Formula; Functional; Remark; Result
amorphous Fe69Ta17P9B5; r2SCAN meta-GGA; a learned potential made the glass; "mass per unit volume 9.604 g/cm^3; average CN 12.2; mean bond length ⟨d⟩ 2.606 angstrom; energy of formation from the elements -0.0127 eV per atom"
amorphous Fe59Zr19B14Y8; r2SCAN meta-GGA; a learned potential made the glass; "mass per unit volume 6.729 g/cm^3; average CN 11.7; mean bond length ⟨d⟩ 2.713 angstrom; energy of formation from the elements 0.0155 eV per atom"
amorphous Si11Te57S32; r2SCAN+rVV10; a learned potential made the glass; "mass per unit volume 4.418 g/cm^3; Young's modulus 17.5 GPa; average CN 2.39; mean bond length ⟨d⟩ 2.526 angstrom; energy of formation from the elements -0.125 eV per atom"
amorphous Si36S43Se21; r2SCAN+rVV10; a learned potential made the glass; "mass per unit volume 2.298 g/cm^3; Young's modulus 13.1 GPa; average CN 2.73; mean bond length ⟨d⟩ 2.197 angstrom; energy of formation from the elements -0.519 eV per atom"
amorphous Si oxynitride with 20% N; a learned potential; -; "density (d) 2.425 g/cm^3; number density 72.92 atoms/nm³; mean cation coordination number 3.992"
amorphous 39.9Y2O3–55.1SiO2–5.1Al2O3 (mol%); r2SCAN+rVV10; a learned potential made the glass; "mass per unit volume 4.105 g/cm^3; Young's modulus 103 GPa; mean cation coordination number 5.43; mean bond length ⟨d⟩ 2.095 angstrom; energy of formation from the elements -3.50 eV per atom"
amorphous Ge24As8Se68; r2SCAN+rVV10; a learned potential made the glass; "mass per unit volume 4.109 g/cm^3; Young's modulus 13.9 GPa; average CN 2.57; mean bond length ⟨d⟩ 2.387 angstrom; energy of formation from the elements -0.156 eV per atom"
amorphous 77La2O3-23MgO (mol%); r2SCAN+rVV10; a learned potential made the glass; "mass per unit volume 6.073 g/cm^3; Young's modulus 77.7 GPa; mean cation coordination number 6.15; mean bond length ⟨d⟩ 2.416 angstrom; energy of formation from the elements -3.54 eV per atom"
amorphous 83.7SnO2-10.5Ga2O3-5.8In2O3 (mol%); r2SCAN+rVV10; a learned potential made the glass; "mass per unit volume 6.442 g/cm^3; Young's modulus 129 GPa; mean cation coordination number 5.65; mean bond length ⟨d⟩ 2.053 angstrom; energy of formation from the elements -1.78 eV per atom"
amorphous Zr60La40 oxide; r2SCAN+rVV10; a learned potential made the glass; "mass per unit volume 5.763 g/cm^3; Young's modulus 106 GPa; mean cation coordination number 6.49; mean bond length ⟨d⟩ 2.283 angstrom; energy of formation from the elements -3.71 eV per atom"
amorphous 43.6ZrO2–21.2Nb2O5–35.2TiO2 (mol%); r2SCAN+rVV10; a learned potential made the glass; "mass per unit volume 4.688 g/cm^3; Young's modulus 102 GPa; mean cation coordination number 5.96; mean bond length ⟨d⟩ 2.026 angstrom; energy of formation from the elements -3.24 eV per atom"
amorphous Hf59La32Sr9 oxynitride with 30% N; r2SCAN+rVV10; a learned potential made the glass; "mass per unit volume 7.868 g/cm^3; Young's modulus 108 GPa; mean cation coordination number 6.00; mean bond length ⟨d⟩ 2.295 angstrom; energy of formation from the elements -3.04 eV per atom"